Computed values

GeO2 (I4_1/amd, No. 141) / rigid-ion Morse (force field) / energy difference ΔE vs. the rutile-type polymorph: 30.57 meV atom⁻¹